DFT results

We ran r²SCAN on YW<sub>4</sub>B (yttrium tungsten boride) (#63) and found that its volume is 16.5 Å³/atom. We ran r²SCAN on Li<sub>3</sub>ScNi<sub>2</sub> intermetallic (#191) and found that its volume is 14.1 Å³/atom. When CaNiScO<sub>4</sub> (calcium nickel scandium oxide) (#14) is calculated with r2SCAN+U, the density is 4.28 g/cm³ and the energy above competing phases is 60 meV/atom. We ran r²SCAN on FeTa<sub>2</sub>O<sub>7</sub> (iron tantalum oxide) (#8) and found that its largest atomic moment is 3.51 μB, its magnetisation is 0.00 T, its size of the spin polarisation at Fermi level is 0.00 % and its lead of parallel spins over the best other order is -13 meV per magnetic atom.